First-principles data

We ran DD-PBE0 on an O vacancy in amorphous In-Zn oxide (In:Zn = 1:2) (156-atom sample no. 1) (remark: a learned potential made the glass; not checked against measurements) and found that its transition level below conduction band (+2/0, between each charge's most stable site) is -0.19 eV.